When Al2GaSb3 in Imm2 (+1.5% uniaxial strain parallel to [010]) is calculated with PBEsol, the calculated minimum direct band gap is 0.804 eV.
We ran PBE on a nanosheet of ScBiSTe2 and found that its calculated minimum direct band gap is 0.877 eV.